Computed values

Ru3As2P10 in P1 | r2SCAN+D3(BJ)-ATM | atomic volume: 16.0 Å³ per atom
zircon-type ScVO4 in I41/amd, at 6 GPa | DFT-PBEsol | lowest optical-branch frequency at the BZ center (negative for an imaginary mode): 61.43 cm⁻¹
monoclinic Sr<sub>5</sub>Te<sub>3</sub>SSe in Cm | DFT (r2SCAN) (remark: without LO-TO splitting) | highest-frequency Γ mode without LO–TO splitting: 188 cm⁻¹
tetragonal ScNi<sub>2</sub>Si<sub>2</sub> in I4/mmm | DFT (LDA) | electronic DOS in a window of about ±0.2 eV centered on the Fermi energy: 0.697 states/eV per atom
CaO2 in C2/c | DFT (r2SCAN) (remark: without LO-TO splitting) | highest-frequency Γ mode without LO–TO splitting: 892 cm⁻¹
rutile GeO<sub>2</sub>, strained +3% in shear between [001] and [100] | PBEsol on HSE06 bands with spin–orbit coupling | 300 K electron mobility averaged over x, y and z: 425.6 cm² V⁻¹ s⁻¹
rhombohedral CNH<sub>6</sub>F in R3m, biaxial ε<sub>∥</sub> = +1%, (0001) plane | r2SCAN+D3(BJ) (remark: without LO-TO splitting) | highest-frequency Γ mode without LO–TO splitting: 3136 cm⁻¹
monoclinic Ag<sub>2</sub>In in Cm | r2SCAN+D4 | heat of formation: -0.02 eV atom⁻¹
monoclinic Ba<sub>2</sub>Ag<sub>5</sub>BiS<sub>6</sub> in C2/m | r2SCAN+D3(BJ)-ATM | conduction-band effective mass: 0.60 m_e
cubic BaPt<sub>4</sub>Al in F-43m | DFT-PBEsol | electronic DOS in a window of about ±0.2 eV centered on the Fermi energy: 0.320 states/eV per atom
monoclinic CdMg<sub>3</sub>ZnS<sub>2</sub>Te<sub>3</sub> in Cm, biaxial ε<sub>∥</sub> = -1.6%, (001) plane | DFT-PBEsol (remark: doubtful) | mean clamped-ion dielectric constant: 6.230 | long-wavelength index of refraction (isotropic average): 2.496
orthorhombic Sr<sub>2</sub>CuO<sub>3</sub> in Immm | DFT-PBEsol | electronic DOS in a window of about ±0.2 eV centered on the Fermi energy: 0.117 states/eV per atom | polycrystalline shear modulus in the Voigt-Reuss-Hill approximation: 60.02 GPa | polycrystalline Young's modulus (Hill): 151.9 GPa | isotropic Poisson ratio (VRH): 0.265 | isotropic aggregate V<sub>P</sub>: 5.811 km/s | polycrystalline transverse sound velocity: 3.286 km/s
tetragonal Zr<sub>2</sub>GaSb<sub>3</sub> in P-4m2, strained +3.6% in shear between [100] and [001] | TPSS | electronic DOS in a window of about ±0.2 eV centered on the Fermi energy: 0.378 states/eV per atom
Hg2ZnTe3 in Imm2 | hybrid DFT (HSE06) | calculated E<sub>g</sub>^dir: 0.576 eV
La5Si2O12 in C2/m | DFT (r2SCAN) | density ρ: 5.742 g/cm3 | ⟨d<sub>NN</sub>⟩: 2.080 Å | a-axis length: 12.64 Å | b-axis lattice constant: 5.809 Å | cell parameter along the c axis: 7.773 Å | interaxial angle β in the conventional cell: 107.2 deg
K2LiYI6 in Fm-3m | SevenNet-0 (machine-learned potential) (remark: without LO-TO splitting) | highest-frequency Γ mode without LO–TO splitting: 161 cm⁻¹
monoclinic HgZn<sub>3</sub>TeS<sub>3</sub> in Cm | DFT-PBEsol (remark: doubtful: the gap is so narrow that the bands may be inverted) | conduction-band effective mass: 0.09 m_e
rhombohedral Pb<sub>4</sub>CdSTe<sub>4</sub> in R-3m, biaxial ε<sub>∥</sub> = -1.6%, (0001) plane | DFT (LDA) | calculated electronic band gap: 0.19 eV
trigonal In<sub>2</sub>PSb in P3m1 | PET-MAD-S 1.6 (machine-learned potential) | heat of formation: -0.24 eV atom⁻¹
orthorhombic Mg<sub>3</sub>ZnS<sub>4</sub> in Cmmm | hybrid DFT (HSE06) | calculated E<sub>g</sub>^dir: 2.469 eV
orthorhombic Sr<sub>2</sub>Bi<sub>2</sub>O<sub>7</sub> in Imma, biaxial ε<sub>∥</sub> = +1%, (010) plane | DFT (r2SCAN) | energy difference ΔE with respect to the unstrained lattice: 1.855 meV per atom | average in-plane stress (σ<sub>xx</sub> + σ<sub>yy</sub>)/2 (tensile > 0): 1.946 GPa
monoclinic Ba<sub>2</sub>CuAgO<sub>3</sub> in Cm | DFT (r2SCAN) | static dielectric constant ε<sub>0</sub>: 10.4
Sr2Pb4Te5S in C2/m, on the lattice of Sr2Sn4Te5S | mBEEF | calculated E<sub>g</sub>^dir: 1.449 eV
AgCu2I4 in P-42m | DFT-PBEsol | lowest optical-branch frequency at the BZ center (negative for an imaginary mode): 44.08 cm⁻¹